Compound  Symmetry  System  Theory  Remark  Result
α-quartz SiO2  -  point defect Au_i, net spin moment: 0 μB for charge +1, 1 μB for charge 0  HISS  one charge is never the lowest (negative U); such values missed their lab check  vertical transition energy for radiative electron capture, initial charge state +1 0.82 eV; vertical photoionization energy for electron emission from charge state 0 4.74 eV; photon energy of vertical emission on hole capture at charge 0, if radiative 4.23 eV; vertical absorption energy for exciting a valence band electron to the defect at charge +1 8.15 eV
polar orthorhombic (Pca21) HfO2 with Ba on 3.12% of the cation sites and compensating vacancies on 1.56% of the O sites  -  (111) film at +3% biaxial strain, one quasi-random Hf31BaO63 cell  r2SCAN+rVV10  -  V per cation 34.60 Å^3; average anion off-centering along the polar direction, relative to the fluorite sites 0.247 Å; mean in-plane stress (tensile positive) 8.5 GPa
amorphous phase of InGaZnO4 (3 K/ps quench)  -  H on metal at an O vacancy holding one H (charge +1)  LAK on r2SCAN geometries  such values missed their lab check, which had only other elements; a learned potential made the glass; some sites include a lasting rearrangement of the glass  size of the quadrupole coupling C_Q of ²H (mean over the 3 sites where it's bonded to 1 In and 1 Ga) 0.080 MHz; size of the quadrupole coupling C_Q of ²H (mean over the 5 sites where it's bonded to 1 In and 1 Zn) 0.048 MHz
monoclinic ZrO2  P21/c  Cu on Zr's site, in its lowest form at each charge  DD-r2SCAN  not checked against measurements  Ω_rel for q = -2 with E_F at the valence-band maximum 2.4 Å^3; defect relaxation volume in charge state -2 at E_F = E_CBM 1.8 Å^3
rutile SnO2  P42/mnm  vacancy of O, charge +1, spin 1/2, about C2v symmetry, nucleus: Sn with 6 O at 2.05 to 2.09 Å, 4.82 Å from the atom with the most spin, mean of 4 alike  r2SCAN on HSE06 geometries  -  Voronoi atomic spin population ρ 0.002 electrons
AlN  -  V_Al–Zr_Al complex, lowest-energy configuration for each charge state  hybrid DFT (HSE06)  not checked against measurements  lowest of the three principal elastic dipole components, charge -1, Fermi level pinned to the VBM (positive = lattice dilation) -3.6 eV; intermediate principal component of the defect elastic dipole in charge state -1, Fermi energy at the valence-band maximum, positive for a defect that expands the host 23.1 eV; maximum principal elastic dipole, charge -1, E_F − E_VBM = 0 (positive for expansion) 24.5 eV
unimolecular decomposition of InF(OH)2(g) to In(OH)2(g) and F(g)  -  -  CCSD(T)//ωB97X-D3(BJ)  not checked against measurements  dissociation energy at 0 K 4.66 eV
gas-phase reaction SiH(NMe2)3 + H2O → SiH(NMe2)2(OH) + HNMe2  -  -  r2SCAN-D4//PBE0-D3(BJ)  not checked against measurements  ΔH_298K for the reaction -44.6 kJ mol⁻¹
an antiparallel bilayer of BN in Ab Ba stacking  -  sites lettered from the bottom, anions in capitals  HSE06 on r2SCAN+rVV10 geometries  not checked against measurements; the conduction edge is a shallow state that may depend on the vacuum's width  calculated bandgap energy 5.80 eV
GaN (P63mc) with Te on 2.78% of the N sites (1.2×10²¹ cm⁻³)  -  periodic array of neutral dopants, at the undoped r2SCAN lattice, no spin-orbit coupling  HSE06 on r2SCAN geometries  not checked against measurements; the valence band edge is ill-defined  calculated mean energy of the Te p level in the gap (above the valence band edge) 0.23 eV; calculated bottom of the Te p level in the gap (above the valence band edge) 0.16 eV; calculated top of the Te p level in the gap (above the valence band edge) 0.35 eV; occupancy of the Te p level in the band gap 100 %; share on Te of the Te p level in the gap 29 %
2H-WS2  P63/mmc  Sb on S's site  hybrid DFT (HSE06)  not checked against measurements  highest thermodynamically stable charge state 0.00 e; lowest stable charge state -1 e
gas-phase reaction cyclo[C(CH2CH3)CH2CH2CH2CH2CH] → cyclo[C(CH2CH3)CHCH2CH2CHCH] + H2  -  -  transition-state theory on ωB97M-V//PBE0-D3(BJ) with Lindemann falloff  this method missed its lab check on main-group rates  log10(k/s⁻¹) at 300 °C and 100 Pa N2 -11.1
SiBr2N(CH3)2* → SiBrN(CH3)2* + Br* on the Si-terminated (10-11) surface of hexagonal MoSi2  -  -  rev-vdW-DF2  -  Si–Br distance in the transition state, breaking bond 2.86 Å; ν_imag of the transition state (magnitude, slab frozen) 75 cm⁻¹; net QTAIM charge on the adsorbate in the transition state -0.62 e; ZPE correction to E_a,fwd -0.02 eV
baddeleyite-type HfO2  -  point defect La_Hf, net spin moment: 2 μB for charge +1, 1 μB for charge 0  DD-r2SCAN  the same atoms are lower as another defect; the host also self-traps holes; from an extrapolated curve; such barriers missed their lab check, and real ones can be far lower  classical activation energy for hole capture at charge 0, from the CC diagram 0.02 eV; nonradiative hole capture barrier in the Marcus approximation, charge state 0 before capture 0.05 eV
GaN  -  point defect As_N, charge +1, spin 1/2, about C1 symmetry, nucleus: As with 4 Ga at 2.28 to 2.36 Å, part of the defect and with the most spin  hybrid DFT (HSE06)  the isotropic part lacks core polarization; in a test radical the isotropic part was over 25% off the all-electron value  principal HFCC A(⁷⁵As), smallest in magnitude -203 MHz; intermediate-magnitude principal value of the ⁷⁵As hyperfine tensor -206 MHz; largest-magnitude principal value of the ⁷⁵As hyperfine tensor 302 MHz
AlOs  Pm-3m  point defect Cl_i, HCl/H2 atmosphere at 1 bar per gas, in the absence of compound formation  RPBE on rescaled r2SCAN geometries  not checked against measurements  base-10 logarithm of the solid solubility of chlorine at 100 °C in atoms per matrix atom -101.3; base-10 logarithm of the solid solubility of chlorine at 400 °C in atoms per matrix atom -58.5; base-10 logarithm of the solid solubility of chlorine at 800 °C in atoms per matrix atom -38.6
In2O3 with an amorphous structure  -  O atom (neighbours In at 2.05 Å (which has 5 O), In at 2.09 Å (5 O), In at 2.17 Å (5 O); 2.78 Å from the defect) at an O vacancy (charge +2; the missing O was bonded to 4 In; nearest metals In at 2.1 Å, In at 2.2 Å, In at 2.9 Å, In at 3.0 Å and In at 3.9 Å)  LAK on r2SCAN geometries  such values missed their lab check; a learned potential made the glass  ¹⁷O quadrupolar coupling constant C_Q 3.09 MHz; quadrupole asymmetry parameter η 0.09
ionizing electron–TiF3(OH) collision in the gas phase that yields the TiF3 cation, a neutral OH fragment and 2 free electrons  -  -  CCSD(T)//ωB97X-D3(BJ)  not checked against measurements  0 K thermochemical threshold energy 14.06 eV
monoclinic Ga2O3  -  N_O–N_O complex, charge -1, spin 1/2, on the O site with 3 Ga at a mean 1.87 Å and the O site with 3 Ga at a mean 1.87 Å, about C2h symmetry, nucleus: Ga with 1 N at 1.85 Å and 3 O at 1.85 to 1.88 Å, 1.85 Å from the atom with the most spin, mean of 4 alike  hybrid DFT (HSE06)  this charge is never the stable one; the isotropic part lacks core polarization  ⁶⁹Ga principal hyperfine coupling constant (smallest in magnitude) -79.5 MHz; middle principal value of A(⁶⁹Ga) by magnitude -85.9 MHz; ⁶⁹Ga principal hyperfine coupling constant (largest in magnitude) -87.1 MHz
amorphous oxide of In and Zn in the atomic ratio 1:1  -  O atom (bonded to 2 In and 2 Zn; 3.54 Å from the defect) at an O vacancy (charge +2; the missing O was bonded to 3 In and 2 Zn; nearest metals In at 2.0 Å, In at 2.4 Å, Zn at 2.5 Å, Zn at 2.7 Å and In at 2.7 Å)  DFT (r2SCAN)  such values missed their lab check; a learned potential made the glass  ¹⁷O quadrupolar coupling constant C_Q -2.15 MHz; quadrupole asymmetry parameter η 0.76
NiSi  Pnma  point defect N_i, lowest-energy site, N coordinated by 2 Si and 3 Ni  DFT (r2SCAN)  -  partial charge on nitrogen from Bader analysis -1.94 e; volume of the N atom's Bader basin 10.6 Å^3
the reaction CCHCHCCHC* → CCHCHC* + CHC* on Si-terminated C49-TiSi2(021) (axes a < c < b)  -  -  rev-vdW-DF2  not checked against measurements  reaction energy at infinite separation of the adsorbed species 0.37 eV
Ru  P63/mmc  unsupported 0.27-nm-thick nanosheet with (11-20) faces, made, 2 monolayers  PBEsol on rescaled r2SCAN geometries  functionals differ widely on its moments  largest local magnetic moment on any atom 0.00 Bohr magnetons
the product complex of the gas-phase reaction HCl + Si(OH)3(Si(OH)3) → SiH(OH)3 + SiCl(OH)3  -  singlet; second reactant: a molecular model of an oxygen vacancy, which is an Si-Si bond; surface modeled: silica  PW6B95-D3(BJ)//ωB97X-D3(BJ)  not checked against measurements  H(298 K) − ΣH(free reactants, 298 K) -159.3 kJ mol⁻¹